Simulation summary

Task: estimate the r2SCAN meta-GGA result for a dilute Si solute in YCuAl (space group P-62m) (remark: it replaces Cu).
Answer: enthalpy of solution at saturation -0.04 eV and solute-induced volume change 0.4 Å³ per solute atom

Task: estimate the r2SCAN with HSE06 band edges result for O-site F (FO) in MgSeO4 (space group Cmcm) (site 8f at 0 0.24 0.04).
Answer: FWHM at room temperature of the luminescence from hole capture by a centre of charge -1 0.70 eV